Calculated properties

transition-state theory on optB88-vdW//r²SCAN+rVV10 predicts that the reaction MoOCl4 → MoOCl3* + Cl* at a full inhibitor layer of butanethiol (bound by BuSH → C4H9S* + ½ H2; 6.1 per nm²) on clean tungsten (110) surface (1.48 nm² slab cell, gas phase at 10 Pa) (remark: not checked against measurements; each molecule is taken to wait as the bound ion; from a constrained structure, not a true saddle; the adsorbed precursor is ionized, so this holds only at about one per cell; the inhibitors move aside, over an unknown barrier; the product can fall back, so it assumes a further step that takes 1 s; the top may be a constrained point on the way into the layer; with estimated vibrations) has a log10 of net reaction events per site per second at 250 °C, disregarding competing reactions of -15.0, a log10 of net reaction events per site per second at 400 °C, disregarding competing reactions of -12.2 and a log10 of net reaction events per site per second at 550 °C, disregarding competing reactions of -12.4.
transition-state theory on HSE06-D3(BJ)//r²SCAN+rVV10 predicts that the reaction O-H* + Hf(NMe2)4 → O-Hf(NMe2)3* + HNMe2 (Hf(NMe2)4 = tetrakis(dimethylamido)hafnium) at a full inhibitor layer of (dimethylamino)dimethyl(3,3,3-trifluoropropyl)silane (bound by SiMe2(C2H4CF3)(NMe2) + H* → SiC5H10F3* + C2H7N; 1.7 per nm²) on amorphous HfO2 with 6.7 OH per nm² (1.19 nm² cell, gas at 10 Pa) (remark: not checked against measurements; a surface atom is drawn up, over an unknown barrier; from a constrained structure, not a true saddle; one patch of a glass that a learned potential made; the top may be a constrained point on the way into the layer; with estimated vibrations) has a log10 of net reaction events per site per second at 150 °C, disregarding competing reactions of -10.7, a log10 of net reaction events per site per second at 250 °C, disregarding competing reactions of -9.8 and a log10 of net reaction events per site per second at 350 °C, disregarding competing reactions of -9.2.
transition-state theory on rev-vdW-DF2//r²SCAN+rVV10 predicts that the reaction MoOCl4 → MoCl4* + O* on pristine TiC(100) (1.21 nm² slab cell, gas phase at 10 Pa) (remark: this method missed its lab check on sticking probabilities; with estimated vibrations) has a log10 of net reaction events per site per second at 150 °C, disregarding competing reactions of -7.1, a log10 of net reaction events per site per second at 250 °C, disregarding competing reactions of -3.3, a log10 of net reaction events per site per second at 350 °C, disregarding competing reactions of -0.7 and a log10 of net reaction events per site per second at 450 °C, disregarding competing reactions of 1.1.
transition-state theory on r²SCAN+rVV10 gives the reaction Ru(EtCp)2 → C14H17Ru* + H* (by C-H scission; Ru(EtCp)2 = bis(ethylcyclopentadienyl)ruthenium) at a full inhibitor layer of benzenethiol (bound by PhSH → C6H5S* + ½ H2; 1.9 per nm²) on clean ruthenium (0001) surface (1.57 nm² slab cell, gas phase at 10 Pa) (remark: not checked against measurements; assumes that the H is carried off; the inhibitors move aside, over an unknown barrier; with estimated vibrations) a log10 of net reaction events per site per second at 150 °C, disregarding competing reactions of -2.9, a log10 of net reaction events per site per second at 250 °C, disregarding competing reactions of -2.7 and a log10 of net reaction events per site per second at 350 °C, disregarding competing reactions of -2.5.
transition-state theory on HSE06-D3(BJ)//r²SCAN+rVV10 gives the reaction O-H* + AlHMe2 → O-AlHMe* + CH4 (AlHMe2 = hydridodimethylaluminium) at a full inhibitor layer of (dimethylamino)trimethylsilane (bound by SiMe3(NMe2) + H* → SiC3H9* + C2H7N; 2.8 per nm²), less one molecule per cell, on amorphous SiO2 with 4.1 OH per nm² (1.45 nm² cell, gas at 10 Pa) (remark: not checked against measurements; one patch of a glass that a learned potential made; the slab has a lower form; with estimated vibrations) a log10 of net reaction events per site per second at 150 °C, disregarding competing reactions of 1.5, a log10 of net reaction events per site per second at 250 °C, disregarding competing reactions of 0.9 and a log10 of net reaction events per site per second at 350 °C, disregarding competing reactions of 0.5.
transition-state theory on r²SCAN+rVV10 predicts that the reaction [C5H5N]* + Ru(tmm)(CO)3 → [C5H5N]Ru(tmm)(CO)2* + CO (Ru(tmm)(CO)3 = tricarbonyl(trimethylenemethane)ruthenium) at a full inhibitor layer of pyridine (bound by pyridine → pyridine*; 1.9 per nm²), less one molecule per cell, on model Ru native oxide: disordered RuO₂ overlayer on Ru(0001), 3.8 OH per nm² (1.57 nm² slab cell, gas phase at 10 Pa) (remark: not checked against measurements; a product has no bond to the surface, and might desorb; from a constrained structure, not a true saddle; one patch of a glass that a learned potential made; other bonds change too; with estimated vibrations) has a log10 of net reaction events per site per second at 150 °C, disregarding competing reactions of -23.3, a log10 of net reaction events per site per second at 250 °C, disregarding competing reactions of -18.1 and a log10 of net reaction events per site per second at 350 °C, disregarding competing reactions of -15.3.
transition-state theory on rev-vdW-DF2//r²SCAN+rVV10 predicts that the reaction Ru(chd)(CO)3 → Ru(CO)3* + chd* (Ru(chd)(CO)3 = tricarbonyl(1,3-cyclohexadiene)ruthenium) at a full inhibitor layer of 3-hexyne (bound by hexyne → C6H9* + ½ H2; 2.7 per nm²), less one molecule per cell, on bare Cu(111) (1.48 nm² cell, gas at 10 Pa) (remark: not checked against measurements; a by-product's leaving isn't counted; from a constrained structure, not a true saddle; the inhibitors move aside, over an unknown barrier; the product can fall back, so it assumes a further step that takes 1 s; the top may be a constrained point on the way into the layer; with estimated vibrations) has a log10 of net reaction events per site per second at 150 °C, disregarding competing reactions of -5.0, a log10 of net reaction events per site per second at 250 °C, disregarding competing reactions of -6.5 and a log10 of net reaction events per site per second at 350 °C, disregarding competing reactions of -7.5.
transition-state theory on r²SCAN+rVV10 gives the reaction NiCp2 → Ni(C5H5)* + C5H5* (NiCp2 = bis(cyclopentadienyl)nickel) at a full inhibitor layer of aniline (bound by aniline → C6H6N* + ½ H2; 4.5 per nm²), less one molecule per cell, on pristine TiN(100) (1.78 nm² slab cell, gas phase at 10 Pa) (remark: not checked against measurements; from a constrained structure, not a true saddle; the final products' energy is unknown; with estimated vibrations) a log10 of net reaction events per site per second at 150 °C, disregarding competing reactions of -36.8, a log10 of net reaction events per site per second at 250 °C, disregarding competing reactions of -29.7 and a log10 of net reaction events per site per second at 350 °C, disregarding competing reactions of -24.9.